Computed values

V_S–2F complex near the a-HfO2/monolayer WS2 interface, within 1L WS2, 1.5 Å away from interface no. 1; HISS (remark: one site in one model; one charge is only metastable; a nearby site is lower; a lower state of another sort isn't counted; includes a wider rearrangement of the stack; the same calculation in HSE06 missed its lab check); transition level above valence band of monolayer WS2 (-2/-3) 2.51 eV
elementary step AlCl3* + * → AlCl2* + Cl* on Mo(110); harmonic transition-state theory on rev-vdW-DF2 (remark: this method missed its lab check on barriers; it probably has a faster way to split; no saddle, as the path falls straight to the products; further bonds break past the saddle); log10 of the forward rate constant in s⁻¹ (200 °C) 11.2; log10 of the forward rate constant in s⁻¹ (300 °C) 11.4; log10 of the forward rate constant in s⁻¹ (400 °C) 11.4; log10 of the backward rate constant in s⁻¹ (300 °C, per site at unit coverages) 7.5; log10 of the reaction probability per collision from the gas (300 °C) 0.0